Calculated properties

We ran r2SCAN-D4//ωB97X-D3(BJ) on the gas-phase dissociative ionization e⁻ + GeHMe3 → GeHMe2 + CH3⁺ + 2 e⁻ (remark: not checked against measurements) and found that its thermochemical threshold energy at 0 K is 13.29 eV.
When a complex of a lattice vacancy and Al on a lattice site (V_Si–Al_Si) in Si (net spin 1 μB at charge 0 and 2 μB at charge -1) is calculated with HSE06 (remark: the spin is unsure; such barriers missed their lab check, and real ones can be far lower), the classical capture barrier from the configuration-coordinate curves (electron capture at charge 0) is 0.59 eV.
We ran r2SCAN on r2SCAN+rVV10 geometries on a surface Ru atom (bonded to 9 Ru, and to I and Ti of the adsorbate; 1.1 Å below the adsorbate-free surface's top heavy atom; one of 2 alike) beside intact adsorbed TiI4 on Ru(0001), with a quarter layer of O in hcp hollows (2×2) (coverage 0.99 per nm²) (remark: partly dissociated, with a bond stretched by over 18%; at best metastable, as a reacted form is lower; a bond of the surface opens) and found that its Bader charge of Ru (ground state) is -0.06 e and its Bader charge of Ru (with the core hole, counting its charge) is -0.33 e.
When the gas-phase protolysis SiH3N(CH3)2 + N2H4 → SiH2(N(CH3)2)(NHNH2) + H2 is calculated with CCSD(T)//ωB97X-D3(BJ) (remark: the same calculation in ωB97M-V missed its lab check on activation energies), the activation enthalpy at 298 K (from separated reactants, singlet path) is 136.6 kJ/mol.
When *CF₄ → *CF₃ + *F over Cu(111) is calculated with harmonic transition-state theory on rev-vdW-DF2 (remark: this method missed its lab check on barriers), the log10 of the forward rate constant in s⁻¹ (200 °C) is -5.1, the log10 of the forward rate constant in s⁻¹ (300 °C) is -1.8, the log10 of the forward rate constant in s⁻¹ (400 °C) is 0.5, the log10 of the backward rate constant in s⁻¹ (300 °C, per site at unit coverages) is -0.1 and the log10 of the reaction probability per collision from the gas (300 °C) is -15.5.
We ran PBEsol on rescaled r2SCAN geometries on a free-standing 0.43 nm thick (110) film of Mo3Si (Pm-3n) (5 atomic layers, both faces Si-terminated) and found that its density of states at the Fermi level is 0.658 states/(eV atom).
We ran transition-state theory on optB88-vdW//r2SCAN+rVV10 on the reaction OH* + AcOH → OAc* + H2O (AcOH = acetic acid) on amorphous TiO2 with 4.1 OH per nm² (1.46 nm² cell, gas at 10 Pa) (remark: r2SCAN+rVV10 missed its lab check on sticking probabilities; one patch of a glass that a learned potential made) and found that its log10 of the net rate per site in s⁻¹, ignoring competing reactions (150 °C) is 4.5, its log10 of the net rate per site in s⁻¹, ignoring competing reactions (250 °C) is 4.5, its log10 of the net rate per site in s⁻¹, ignoring competing reactions (350 °C) is 4.4 and its log10 of the net rate per site in s⁻¹, ignoring competing reactions (450 °C) is 4.4.
When Heusler YAu2In (Fm-3m) (r2SCAN structure) is calculated with PBEsol + Boltzmann transport with a constant mean free path (remark: not checked against measurements), the transverse orbital magnetoresistance Δρ/ρ (averaged over three axes, with field times mean free path at 100 T nm) is 1.6 %, the transverse orbital magnetoresistance Δρ/ρ (averaged over three axes, with field times mean free path at 1000 T nm) is 47 %, the longitudinal orbital magnetoresistance Δρ/ρ (averaged over three axes, with field times mean free path at 100 T nm) is 1.0 % and the longitudinal orbital magnetoresistance Δρ/ρ (averaged over three axes, with field times mean free path at 1000 T nm) is 17 %.
We ran r2SCAN+rVV10 with HSE06 band edges on a Si interstitial defect (Siᵢ) in In₃AlAs₄ (No. 215) (an ordered alloy) (remark: a charge may not be stable; a lower state may be missing; the guest may have taken a host atom's site; a further charge may be stable) and found that its highest stable charge is 4 e.
When a surface Ir atom (bonded to 9 Ir, and to C of the adsorbate; 0.2 Å above the adsorbate-free surface's top heavy atom; one of 2 alike) beside the adsorbed product of the step W(CO)5* → W(CO)4* + CO* (earlier: W(CO)6 dissociates at its bond to CO) on clean Ir(111) surface (coverage 0.98 per nm²) is calculated with r2SCAN ΔSCF on r2SCAN+rVV10 geometries (remark: its lab check passed, but had no case like this; the product may have lower forms), the core-level Ir 4f7/2 binding energy (from the Fermi level, calibrated to one measured line) is 61.10 eV, the core-level Ir 4f7/2 binding-energy shift (relative to the substrate's own line) is 0.30 eV, the initial-state part of the Ir 4f7/2 shift (relative to the substrate's own line) is -0.05 eV and the final-state (screening) part of the Ir 4f7/2 shift (relative to the substrate's own line) is 0.35 eV.
We ran ωB97M-V//ωB97X-D3(BJ) on the reactant complex of the gas-phase reaction Mo(cyclo[CH2CHCHCHCHCHCH])(CO)2 + SiF(OH)(OSiH3)2 → MoH(cyclo[CH2CHCHCHCHCHCH])(OSiF(OSiH3)2)(CO)2 (singlet; second reactant: a molecular model of a silanol beside a fluoride; surface modeled: silica) (remark: not checked against measurements) and found that its enthalpy at 298 K relative to the separated reactants is -92.3 kJ/mol.
When NiAl (No. 221) (in tension along [111], other stresses relaxed) is calculated with r²SCAN (remark: not checked against measurements; in r2SCAN an instability sets in before the peak), the engineering tensile strain at the peak stress is 25 %.